Computed values

1. Cu adatom on Fe(100): RPBE adatom–Fe bond length (shortest) at the most stable site 2.53 Å, height above the topmost atom of the clean surface at the most stable adsorption site 1.63 Å, Bader charge in the most favourable adsorption site -0.27 e, absolute value of the Hirshfeld-projected spin moment on the adatom, most stable site 0.20 μB